Simulation summary

Within r²SCAN, the (001) surface of Pd3B (Pnma) is found to have a ΔE_ads of undissociated H2S at the r²SCAN level of -0.75 eV. The (103) face of tetragonal Sr2Pt3CuSi4 (P-4m2, #115) was studied in r²SCAN, where its ΔE_ads of undissociated H2S at the r²SCAN level equals -0.60 eV. The (110) face of orthorhombic NiPdSi2 (Pmc2_1, #26) was studied in r²SCAN, where its ΔE_ads of undissociated H2S at the r²SCAN level equals -0.40 eV. The (102) face of orthorhombic Pt2Cu (Pnma, #62) was studied in r²SCAN, where its ΔE_ads of undissociated H2S at the r²SCAN level equals -0.92 eV.